{"compound": "transfer of one iodine atom from AlI3* to the surface, leaving AlI2*, on Al/Co-terminated CoAl(110) at an initial coverage of 14.3 Al* per nm²", "system": "A = 0.91 nm²", "method": "harmonic transition-state theory on rev-vdW-DF2", "remark": "this method missed its lab check on clean surfaces' barriers; may be too fast, as any rise to the separated fragments isn't counted", "200 °C forward rate constant, log10(k/s⁻¹)": 12.0, "300 °C forward rate constant, log10(k/s⁻¹)": 12.1, "400 °C forward rate constant, log10(k/s⁻¹)": 12.2, "base-10 logarithm of the reactive sticking coefficient at 300 °C": 0.0}
{"compound": "the reaction Rh(EtCp)(chd)* + H* → Rh(chd)* + EtCpH* on Rh(111) precovered with 10.2 H per nm²", "system": "1.57 nm² cell, EtCpH: 1-ethylcyclopentadiene, chd: 1,3-cyclohexadiene", "method": "harmonic transition-state theory on rev-vdW-DF2", "remark": "this method missed its lab check on clean surfaces' barriers; the path may rise further; only an estimate, as no saddle converged; may be too fast, as any rise to the separated fragments isn't counted", "log10(kf/s⁻¹) at 200 °C, per site at unit coverages": 2.4, "log10(kf/s⁻¹) at 300 °C, per site at unit coverages": 4.2, "log10(kf/s⁻¹) at 400 °C, per site at unit coverages": 5.5}
{"compound": "reaction MoO2(acac)2* → MoO2(acac)* + acac* on Mo(321) precovered with 9.0 NH per nm²", "system": "1.67 nm² cell, acac: acetylacetonate", "method": "harmonic transition-state theory on optB88-vdW//rev-vdW-DF2", "remark": "the same calculation in rev-vdW-DF2 missed its lab check on clean surfaces' barriers; the layer rearranges into a higher form than its reference, and a lower one may exist; the barrier may be far too high, as the path may not begin at the reactant's lowest pose; the surface itself rearranges; the search may have missed a lower arrangement of the layer; only an estimate, as no saddle converged; may be too fast, as any rise to the separated fragments isn't counted", "200 °C forward rate constant, log10(k/s⁻¹)": 1.4, "300 °C forward rate constant, log10(k/s⁻¹)": 3.5, "400 °C forward rate constant, log10(k/s⁻¹)": 5.0}
{"compound": "reaction Al(C2H5)2(acac)* → Al(C2H5)(acac)* + C2H5* on Al/Ru-terminated RuAl(110)", "system": "acac: acetylacetonate", "method": "harmonic transition-state theory on RPBE//rev-vdW-DF2", "remark": "the reactant is unbound in this method, so this means little", "200 °C forward rate constant, log10(k/s⁻¹)": 12.0, "300 °C forward rate constant, log10(k/s⁻¹)": 12.1, "400 °C forward rate constant, log10(k/s⁻¹)": 12.2}
{"compound": "cleavage of SiHCl3* into SiCl3* + H* on a Mo3Si(110) slab terminated by Si and pre-covered by 3.7 N(CH3)2 per nm²", "system": "A = 1.35 nm²", "method": "harmonic transition-state theory on RPBE//rev-vdW-DF2", "remark": "the layer rearranges into a higher form than its reference, and a lower one may exist; the search may have missed a lower arrangement of the layer; may be too fast, as any rise to the separated fragments isn't counted; the reactant is unbound in this method, so this means little", "200 °C forward rate constant, log10(k/s⁻¹)": -1.1, "300 °C forward rate constant, log10(k/s⁻¹)": 1.1, "400 °C forward rate constant, log10(k/s⁻¹)": 2.7}
{"compound": "the reaction Ru(acac)2(CO)2* → Ru(CH3C(O)CHC(CH2)O)(acac)(CO)2* + H* on Ru(0001) precovered with 13.2 Al per nm²", "system": "1.59 nm² cell, acac: acetylacetonate", "method": "harmonic transition-state theory on RPBE//rev-vdW-DF2", "remark": "the surface itself rearranges; the search may have missed a lower arrangement of the layer; may be too fast, as any rise to the separated fragments isn't counted", "200 °C forward rate constant, log10(k/s⁻¹)": 0.3, "300 °C forward rate constant, log10(k/s⁻¹)": 2.6, "400 °C forward rate constant, log10(k/s⁻¹)": 4.3, "base-10 logarithm of the reactive sticking coefficient at 300 °C": -19.6}
{"compound": "reaction AlH2(MeCp)* → AlH(MeCp)* + H* on Al-terminated D023-ZrAl3(110)", "method": "harmonic transition-state theory on optB88-vdW//rev-vdW-DF2", "remark": "the same calculation in rev-vdW-DF2 missed its lab check on barriers", "200 °C forward rate constant, log10(k/s⁻¹)": 9.4, "300 °C forward rate constant, log10(k/s⁻¹)": 10.2, "400 °C forward rate constant, log10(k/s⁻¹)": 10.7, "log10 of the backward rate constant in site⁻¹ s⁻¹ at 300 °C and unit coverages": 11.7, "base-10 logarithm of the reactive sticking coefficient at 300 °C": 0.0}
{"compound": "SiH2Cl2(ads) → SiHCl2(ads) + H(ads) on C54 TiSi2(111) (Si termination, C6H6 precoverage 1.7 nm⁻²)", "system": "A = 1.82 nm²", "method": "harmonic transition-state theory on rev-vdW-DF2", "remark": "this method missed its lab check on clean surfaces' barriers; it may split as it lands", "200 °C forward rate constant, log10(k/s⁻¹)": 12.2, "300 °C forward rate constant, log10(k/s⁻¹)": 12.4, "400 °C forward rate constant, log10(k/s⁻¹)": 12.5}
{"compound": "formation of Mo(PF3)2* and PF3* from Mo(PF3)3* on (10-11)-oriented hexagonal MoSi2 with a terminating Si layer", "method": "harmonic transition-state theory on rev-vdW-DF2", "remark": "this method missed its lab check on barriers", "200 °C forward rate constant, log10(k/s⁻¹)": -3.4, "300 °C forward rate constant, log10(k/s⁻¹)": -0.4, "400 °C forward rate constant, log10(k/s⁻¹)": 1.7, "log10 of the backward rate constant in site⁻¹ s⁻¹ at 300 °C and unit coverages": 2.4}
{"compound": "H2* dissociation to 2 H* on Ir(111) pre-covered with 5.8 N atoms/nm²", "system": "A = 1.03 nm²", "method": "harmonic transition-state theory on r²SCAN+rVV10//rev-vdW-DF2", "remark": "the same calculation in rev-vdW-DF2 missed its lab check on clean surfaces' barriers; a stray imaginary mode, so a lower structure may lie near; the saddle is mainly another motion than the bond's breaking", "200 °C forward rate constant, log10(k/s⁻¹)": 11.8, "300 °C forward rate constant, log10(k/s⁻¹)": 11.7, "400 °C forward rate constant, log10(k/s⁻¹)": 11.7}
{"compound": "rearrangement of adsorbed Ta(CH3O)4(NH2) to adsorbed Ta(CH3OH)(CH3O)3(NH) on the N-terminated (10-11) surface of ε-TaN", "method": "harmonic transition-state theory on r²SCAN+rVV10//rev-vdW-DF2", "remark": "the same calculation in rev-vdW-DF2 missed its lab check on barriers; a bond is so stretched that an adsorbate may be little more than its pieces", "200 °C forward rate constant, log10(k/s⁻¹)": -0.3, "300 °C forward rate constant, log10(k/s⁻¹)": 1.9, "400 °C forward rate constant, log10(k/s⁻¹)": 3.5}
{"compound": "dissociation of adsorbed Al(CH3CH(CH2)CH3)Cl into adsorbed AlCl and CH3CH(CH2)CH3 on Al-terminated NiAl(100)", "method": "harmonic transition-state theory on optB88-vdW//rev-vdW-DF2", "remark": "the same calculation in rev-vdW-DF2 missed its lab check on barriers; the saddle has no imaginary mode on a rigid slab; the barrier may be too low, as DFT didn't follow the whole path", "200 °C forward rate constant, log10(k/s⁻¹)": 9.1, "300 °C forward rate constant, log10(k/s⁻¹)": 9.7, "400 °C forward rate constant, log10(k/s⁻¹)": 10.1, "log10 of the backward rate constant in site⁻¹ s⁻¹ at 300 °C and unit coverages": 4.7}
{"compound": "reaction Cu(cyclo[CCH2CH2CHCHCH2CH2CH])* → Cu* + cyclo[CCH2CH2CHCHCH2CH2CH]* on Al/Cu-terminated θ-CuAl2(101)", "method": "harmonic transition-state theory on r²SCAN+rVV10//rev-vdW-DF2", "remark": "the same calculation in rev-vdW-DF2 missed its lab check on barriers; the saddle has no imaginary mode on a rigid slab; the saddle is mainly another motion than the bond's breaking", "200 °C forward rate constant, log10(k/s⁻¹)": 9.8, "300 °C forward rate constant, log10(k/s⁻¹)": 10.1, "400 °C forward rate constant, log10(k/s⁻¹)": 10.4, "log10 of the backward rate constant in site⁻¹ s⁻¹ at 300 °C and unit coverages": 8.9}
{"compound": "CH3CH2CH2C(ads) → CH3CH2CHC(ads) + H(ads) on NiSi(010) (Ni/Si termination, b < a < c)", "method": "harmonic transition-state theory on r²SCAN+rVV10//rev-vdW-DF2", "remark": "the same calculation in rev-vdW-DF2 missed its lab check on barriers", "200 °C forward rate constant, log10(k/s⁻¹)": 8.1, "300 °C forward rate constant, log10(k/s⁻¹)": 8.9, "400 °C forward rate constant, log10(k/s⁻¹)": 9.5, "log10 of the backward rate constant in site⁻¹ s⁻¹ at 300 °C and unit coverages": 5.2}